amorphous Ga-Zn oxide (Ga:Zn = 5:1), O atom (bonded to 3 Ga; 3.75 Å from the defect) at interstitial H (charge +1; as a hydroxyl; nearest metals Ga at 2.3 Å, Ga at 2.3 Å, Ga at 2.5 Å, Ga at 3.3 Å and Ga at 3.3 Å) / HSE06 on r2SCAN geometries (remark: such values missed their lab check; a learned potential made the glass) / ¹⁷O quadrupole coupling C_Q (eQV_zz/h) 4.80 MHz
a-GaZnO (Ga:Zn = 1:1), O atom (bonded to 2 Ga and 1 Zn; 3.38 Å from the defect) at interstitial H (charge -1; as a hydroxyl; nearest metals Zn at 2.2 Å, Zn at 2.4 Å, Ga at 2.5 Å, Ga at 3.0 Å and Ga at 3.0 Å) / DFT-r2SCAN (remark: such values missed their lab check; a learned potential made the glass; metals trap two of the electrons; includes a lasting rearrangement of the glass) / ¹⁷O quadrupole coupling C_Q (eQV_zz/h) 4.36 MHz / asymmetry ηQ of the quadrupole coupling tensor 0.07
amorphous In-Ga-Zn-O (In:Ga:Zn = 2:1:3), O atom (bonded to 2 In and 2 Zn; to 1 In and 2 Zn without the defect; 2.81 Å from the defect) at interstitial H (charge -1; as H on metal; nearest metals Zn at 1.5 Å, Zn at 1.8 Å, Zn at 1.9 Å, Zn at 2.9 Å and Zn at 3.4 Å) / DFT-r2SCAN (remark: such values missed their lab check; a learned potential made the glass; usually not the lowest form at this charge; includes a lasting rearrangement of the glass) / ¹⁷O quadrupole coupling C_Q (eQV_zz/h) 1.55 MHz / asymmetry ηQ of the quadrupole coupling tensor 0.46
amorphous In-Ga-Zn-O (In:Ga:Zn = 3:1:2), O atom (bonded to 2 Ga and 1 Zn; 3.07 Å from the defect) at an O vacancy holding two H (charge 0; as two H on metals; the missing O was bonded to 2 In, 1 Ga and 1 Zn; nearest metals In at 2.0 Å, In at 2.2 Å, Ga at 2.3 Å, Zn at 2.8 Å and Ga at 3.3 Å) / LAK on r2SCAN geometries (remark: such values missed their lab check; a learned potential made the glass; includes a lasting rearrangement of the glass) / ¹⁷O quadrupole coupling C_Q (eQV_zz/h) 5.31 MHz
amorphous In-Ga oxide (In:Ga = 2:1), O atom (bonded to 3 In; 2.89 Å from the defect) at an O vacancy (charge +2; the missing O was bonded to 2 In and 1 Ga; nearest metals Ga at 2.1 Å, In at 2.3 Å, In at 2.4 Å, In at 3.4 Å and In at 3.6 Å) / HSE06 on r2SCAN geometries (remark: such values missed their lab check; a learned potential made the glass) / ¹⁷O quadrupole coupling C_Q (eQV_zz/h) 5.99 MHz
amorphous In-Ga-Zn-O (In:Ga:Zn = 1:1:4), O atom (bonded to 2 In and 2 Zn; 3.31 Å from the defect) at an O vacancy (charge +2; the missing O was bonded to 2 In and 2 Zn; nearest metals Zn at 2.2 Å, Zn at 2.2 Å, Ga at 2.7 Å, In at 2.8 Å and In at 2.9 Å) / HSE06 on r2SCAN geometries (remark: such values missed their lab check; a learned potential made the glass) / ¹⁷O quadrupole coupling C_Q (eQV_zz/h) 2.26 MHz
amorphous In-Ga oxide (In:Ga = 1:1), O atom (bonded to 2 In and 2 Ga; to 2 In and 1 Ga without the defect; 3.97 Å from the defect) at an O vacancy holding one H (charge -1; as H on metal; the missing O was bonded to 1 In and 2 Ga; nearest metals Ga at 1.7 Å, In at 2.0 Å, Ga at 3.0 Å, Ga at 3.5 Å and Ga at 3.5 Å) / HSE06 on r2SCAN geometries (remark: such values missed their lab check; a learned potential made the glass; it may ionize in a larger cell; metals trap two of the electrons, and in HSE06 such forms are almost never as stable as charge +1; includes a lasting rearrangement of the glass) / ¹⁷O quadrupole coupling C_Q (eQV_zz/h) 2.27 MHz
amorphous In-Zn oxide (In:Zn = 1:5), O atom (bonded to 4 Zn; 3.27 Å from the defect) at an O vacancy (charge 0; the missing O was bonded to 4 Zn; nearest metals Zn at 1.7 Å, Zn at 1.8 Å, Zn at 1.9 Å, Zn at 2.1 Å and Zn at 3.2 Å) / DFT-r2SCAN (remark: such values missed their lab check; a learned potential made the glass; it may ionize in a larger cell; the sign means little, as η is near 1) / ¹⁷O quadrupole coupling C_Q (eQV_zz/h) -1.89 MHz / asymmetry ηQ of the quadrupole coupling tensor 0.96
amorphous In-Zn oxide (In:Zn = 2:1), O atom (bonded to 2 In and 2 Zn at 2.02 to 2.20 Å), defect-free, quenched sample 3 / LAK on r2SCAN geometries (remark: such values missed their lab check; a learned potential made the glass) / ¹⁷O quadrupole coupling C_Q (eQV_zz/h) -2.80 MHz
amorphous In-Ga-Zn-O (In:Ga:Zn = 5:1:6), O atom (bonded to 1 In and 3 Zn; 2.51 Å from the defect) at an O vacancy with one H 2.5 Å away (charge -1; as H on metal; the missing O was bonded to 2 In and 2 Zn; the metals nearest to the vacant site are In at 1.6 Å, In at 1.9 Å, In at 2.5 Å, Zn at 2.5 Å and Zn at 2.8 Å) / DFT-r2SCAN (remark: such values missed their lab check; a learned potential made the glass; it may ionize in a larger cell; metals trap two of the electrons, and in HSE06 such forms are almost never as stable as charge +1; includes a lasting rearrangement of the glass) / ¹⁷O quadrupole coupling C_Q (eQV_zz/h) 2.30 MHz / asymmetry ηQ of the quadrupole coupling tensor 0.78
amorphous In-Ga-Zn-O (In:Ga:Zn = 1:3:6), O atom (bonded to 1 Ga and 3 Zn; 3.20 Å from the defect) at an O vacancy holding one H (charge -1; as H on metal; the missing O was bonded to 1 Ga and 3 Zn; nearest metals Zn at 1.7 Å, Ga at 1.8 Å, Zn at 2.1 Å, Zn at 2.1 Å and Ga at 3.4 Å) / HSE06 on r2SCAN geometries (remark: such values missed their lab check; a learned potential made the glass; it may ionize in a larger cell; metals trap two of the electrons, and in HSE06 such forms are almost never as stable as charge +1) / ¹⁷O quadrupole coupling C_Q (eQV_zz/h) 2.94 MHz
amorphous In-Ga-Zn-O (In:Ga:Zn = 10:1:1), O atom (bonded to 4 In; 3.57 Å from the defect) at an O vacancy holding one H (charge +1; as H on metal; the missing O was bonded to 4 In; nearest metals In at 2.0 Å, In at 2.5 Å, In at 2.6 Å, In at 3.4 Å and In at 4.2 Å) / HSE06 on r2SCAN geometries (remark: such values missed their lab check; a learned potential made the glass) / ¹⁷O quadrupole coupling C_Q (eQV_zz/h) -1.94 MHz
amorphous In-Zn oxide (In:Zn = 5:1), O atom (bonded to 3 In; to 4 In without the defect; 3.71 Å from the defect) at an O vacancy (charge +2; the missing O was bonded to 4 In; nearest metals In at 2.2 Å, In at 2.2 Å, In at 2.4 Å, In at 2.4 Å and In at 3.0 Å) / DFT-r2SCAN (remark: such values missed their lab check; a learned potential made the glass; the sign means little, as η is near 1) / ¹⁷O quadrupole coupling C_Q (eQV_zz/h) 2.53 MHz / asymmetry ηQ of the quadrupole coupling tensor 0.96
a-InGaO (In:Ga = 1:5), O atom (bonded to 1 In and 2 Ga; 3.96 Å from the defect) at an O vacancy with one H 2.8 Å away (charge -1; as H on metal; the missing O was bonded to 3 Ga; the metals nearest to the vacant site are Ga at 1.5 Å, Ga at 1.7 Å, Ga at 2.2 Å, Ga at 3.2 Å and Ga at 3.3 Å) / LAK on r2SCAN geometries (remark: such values missed their lab check; a learned potential made the glass; metals trap two of the electrons, and in HSE06 such forms are almost never as stable as charge +1) / ¹⁷O quadrupole coupling C_Q (eQV_zz/h) 4.10 MHz
amorphous In-Ga-Zn-O (In:Ga:Zn = 3:1:1), O atom (neighbours Ga at 1.81 Å (which has 4 O), Zn at 1.99 Å (4 O), In at 2.17 Å (5 O); 2.47 Å from the defect) at an O vacancy (charge +2; the missing O was bonded to 2 In, 1 Ga and 1 Zn; nearest metals Zn at 2.3 Å, In at 2.5 Å, In at 2.7 Å, Ga at 2.9 Å and In at 3.1 Å) / DFT-r2SCAN (remark: such values missed their lab check; a learned potential made the glass) / ¹⁷O quadrupole coupling C_Q (eQV_zz/h) -4.02 MHz / asymmetry ηQ of the quadrupole coupling tensor 0.73
a-GaZnO (Ga:Zn = 1:5), O atom (bonded to 4 Zn at 1.96 to 2.03 Å) (the 2nd highest in coupling of 3 such), defect-free, quenched sample 7 / r2SCAN with semicore states (remark: such values missed their lab check; a learned potential made the glass) / ¹⁷O quadrupole coupling C_Q (eQV_zz/h) -2.30 MHz
am-Ga2O3, O atom (bonded to 2 Ga; to 3 Ga without the defect; 2.95 Å from the defect) at an O vacancy holding two H (charge +2; as one H on metal and a hydroxyl; the missing O was bonded to 3 Ga; nearest metals Ga at 1.7 Å, Ga at 2.1 Å, Ga at 2.9 Å, Ga at 3.3 Å and Ga at 3.4 Å) / HSE06 on r2SCAN geometries (remark: such values missed their lab check; a learned potential made the glass) / ¹⁷O quadrupole coupling C_Q (eQV_zz/h) 5.71 MHz
a-InZnO (In:Zn = 1:3), O atom (neighbours Zn at 1.92 Å (which has 4 O), Zn at 1.93 Å (4 O), Zn at 1.96 Å (3 O), Zn at 1.97 Å (4 O); 2.51 Å from the defect) at an O vacancy holding two H (charge 0; as two H on metals; the missing O was bonded to 1 In and 3 Zn; nearest metals In at 2.0 Å, Zn at 2.1 Å, Zn at 2.1 Å, Zn at 2.3 Å and In at 3.3 Å) / DFT-r2SCAN (remark: such values missed their lab check; a learned potential made the glass) / ¹⁷O quadrupole coupling C_Q (eQV_zz/h) -0.94 MHz / asymmetry ηQ of the quadrupole coupling tensor 0.38
amorphous In-Ga-Zn oxide (In:Ga:Zn = 1:1:2), O atom (bonded to 1 Ga and 2 Zn at 1.82 to 1.91 Å), defect-free, quenched sample 8 / LAK on r2SCAN geometries (remark: such values missed their lab check; a learned potential made the glass) / ¹⁷O quadrupole coupling C_Q (eQV_zz/h) 3.98 MHz
a-GaZnO (Ga:Zn = 1:2), O atom (bonded to 1 Ga and 3 Zn; 3.99 Å from the defect) at an O vacancy with one H 2.6 Å away (charge -1; as H on metal; the missing O was bonded to 4 Zn; the metals nearest to the vacant site are Zn at 1.5 Å, Zn at 1.6 Å, Zn at 1.8 Å, Zn at 2.1 Å and Zn at 3.5 Å) / HSE06 on r2SCAN geometries (remark: such values missed their lab check; a learned potential made the glass; metals trap two of the electrons, and in HSE06 such forms are almost never as stable as charge +1) / ¹⁷O quadrupole coupling C_Q (eQV_zz/h) -2.57 MHz
amorphous In-Ga-Zn-O (In:Ga:Zn = 2:1:2), O atom (bonded to 2 In and 1 Zn; 3.69 Å from the defect) at an O vacancy (charge +2; the missing O was bonded to 3 In and 1 Zn; nearest metals Zn at 2.0 Å, In at 2.2 Å, In at 2.6 Å, Zn at 2.8 Å and In at 3.2 Å) / LAK on r2SCAN geometries (remark: such values missed their lab check; a learned potential made the glass; the sign means little, as η is near 1) / ¹⁷O quadrupole coupling C_Q (eQV_zz/h) -3.64 MHz
a-InZnO (In:Zn = 1:2), O atom (neighbours Zn at 1.99 Å (which has 4 O), In at 2.08 Å (5 O), In at 2.14 Å (5 O); 2.47 Å from the defect) at an O vacancy holding one H (charge -1; as H on metal; the missing O was bonded to 2 In and 2 Zn; nearest metals In at 1.9 Å, Zn at 2.1 Å, Zn at 2.1 Å, In at 2.2 Å and Zn at 3.5 Å) / HSE06 on r2SCAN geometries (remark: such values missed their lab check; a learned potential made the glass; it may ionize in a larger cell; metals trap two of the electrons, and in HSE06 such forms are almost never as stable as charge +1; the sign means little, as η is near 1) / ¹⁷O quadrupole coupling C_Q (eQV_zz/h) -5.62 MHz / asymmetry ηQ of the quadrupole coupling tensor 0.92
amorphous In-Ga oxide (In:Ga = 1:2), O atom (bonded to 1 In and 2 Ga at 1.83 to 2.09 Å) (the 3rd highest in coupling of 3 such), defect-free, quenched sample 6 / LAK on r2SCAN geometries (remark: such values missed their lab check; a learned potential made the glass) / ¹⁷O quadrupole coupling C_Q (eQV_zz/h) 4.80 MHz
amorphous In-Ga oxide (In:Ga = 3:1), O atom (neighbours In at 2.17 Å (which has 5 O), In at 2.19 Å (5 O), In at 2.26 Å (4 O), In at 2.32 Å (5 O); 2.41 Å from the defect) at an O vacancy (charge 0; the missing O was bonded to 3 In; nearest metals In at 1.6 Å, In at 1.8 Å, In at 2.3 Å, Ga at 3.6 Å and In at 3.8 Å) / DFT-r2SCAN (remark: such values missed their lab check; a learned potential made the glass) / ¹⁷O quadrupole coupling C_Q (eQV_zz/h) -3.60 MHz / asymmetry ηQ of the quadrupole coupling tensor 0.32
amorphous InGaZnO4 with a low mass density of 5.53 g cm⁻³, O atom (bonded to 2 In and 1 Ga; 3.78 Å from the defect) at an O vacancy with one H 2.5 Å away (charge -1; as H on metal; the missing O was bonded to 4 In; the metals nearest to the vacant site are In at 1.9 Å, In at 2.0 Å, In at 2.5 Å, In at 2.7 Å and Ga at 3.6 Å) / HSE06 on r2SCAN geometries (remark: such values missed their lab check; a learned potential made the glass; metals trap two of the electrons, and in HSE06 such forms are almost never as stable as charge +1; includes a lasting rearrangement of the glass) / ¹⁷O quadrupole coupling C_Q (eQV_zz/h) 5.38 MHz
amorphous In-Ga-Zn-O (In:Ga:Zn = 4:2:3), O atom (bonded to 2 In and 2 Ga; 3.08 Å from the defect) at an O vacancy with one H 2.7 Å away (charge -1; as H on metal; the missing O was bonded to 1 In, 1 Ga and 1 Zn; the metals nearest to the vacant site are Zn at 1.8 Å, In at 1.8 Å, In at 2.8 Å, In at 2.9 Å and Ga at 3.1 Å) / HSE06 on r2SCAN geometries (remark: such values missed their lab check; a learned potential made the glass; metals trap two of the electrons, and in HSE06 such forms are almost never as stable as charge +1; the sign means little, as η is near 1) / ¹⁷O quadrupole coupling C_Q (eQV_zz/h) 2.00 MHz
a-GaZnO (Ga:Zn = 2:1), O atom (bonded to 3 Ga; 2.47 Å from the defect) at an O vacancy with one H 2.0 Å away (charge -1; as H on metal; the missing O was bonded to 2 Ga and 2 Zn; the metals nearest to the vacant site are Ga at 1.5 Å, Zn at 1.6 Å, Ga at 2.0 Å, Zn at 2.7 Å and Zn at 2.8 Å) / LAK on r2SCAN geometries (remark: such values missed their lab check; a learned potential made the glass; metals trap two of the electrons) / ¹⁷O quadrupole coupling C_Q (eQV_zz/h) 4.76 MHz
amorphous In-Ga-Zn oxide (In:Ga:Zn = 4:1:1), O atom (bonded to 1 In and 2 Zn; 2.51 Å from the defect) at interstitial H (charge -1; as H on metal; nearest metals Zn at 1.8 Å, In at 1.8 Å, Zn at 3.2 Å, Ga at 3.4 Å and Ga at 3.7 Å) / DFT-r2SCAN (remark: such values missed their lab check; a learned potential made the glass; usually not the lowest form at this charge; includes a lasting rearrangement of the glass) / ¹⁷O quadrupole coupling C_Q (eQV_zz/h) 4.88 MHz / asymmetry ηQ of the quadrupole coupling tensor 0.27
amorphous In-Ga-Zn-O (In:Ga:Zn = 1:2:1), O atom (bonded to 1 In and 2 Ga at 1.85 to 2.18 Å), defect-free, quenched sample 6 / LAK on r2SCAN geometries (remark: such values missed their lab check; a learned potential made the glass) / ¹⁷O quadrupole coupling C_Q (eQV_zz/h) 5.12 MHz
amorphous In-Ga-Zn-O (In:Ga:Zn = 3:2:1), O atom (bonded to 1 In, 1 Ga and 1 Zn; 3.36 Å from the defect) at an O vacancy with one H 2.0 Å away (charge -1; as H on metal; the missing O was bonded to 3 In and 1 Ga; the metals nearest to the vacant site are Ga at 1.8 Å, In at 1.8 Å, In at 2.2 Å, In at 2.4 Å and Ga at 3.8 Å) / HSE06 on r2SCAN geometries (remark: such values missed their lab check; a learned potential made the glass; it may ionize in a larger cell; metals trap two of the electrons, and in HSE06 such forms are almost never as stable as charge +1) / ¹⁷O quadrupole coupling C_Q (eQV_zz/h) 3.96 MHz
amorphous In-Ga-Zn-O (In:Ga:Zn = 1:4:1), O atom (bonded to 1 In and 2 Ga; 3.99 Å from the defect) at an O vacancy holding two H (charge +2; as one H on metal and a hydroxyl; the missing O was bonded to 3 Ga; nearest metals Ga at 1.5 Å, Zn at 2.9 Å, Ga at 3.0 Å, Ga at 3.0 Å and Ga at 3.0 Å) / HSE06 on r2SCAN geometries (remark: such values missed their lab check; a learned potential made the glass; includes a lasting rearrangement of the glass; the sign means little, as η is near 1) / ¹⁷O quadrupole coupling C_Q (eQV_zz/h) 5.60 MHz